DFT results

gaseous WCl5(NHtBu), name: (tert-butylamido)pentachlorotungsten; ωB97X-D3(BJ); stockholder (Hirshfeld) charge on W 0.59 e; Hirshfeld q_min(Cl) -0.15 e; highest Hirshfeld charge on any Cl atom -0.06 e; summed Hirshfeld atomic charges of the tert-butylamido ligand 0.08 e